DFT results

clean Cu(111), N atom (in NO2; bonded to 2 O) of reacted HNO3 (split into NO2 (on Cu) and OH (on Cu)), adsorbed at an areal density of 1.14/nm² / r2SCAN on r2SCAN+rVV10 geometries (remark: other products may be lower) / Bader effective charge of nitrogen in the ground state 0.62 e / net Bader charge of the core-ionized nitrogen atom, core-hole charge included 0.05 e / extra electrons in the adsorbate's Bader volumes with the core hole relative to the ground state (overestimate of charge transfer) 1.04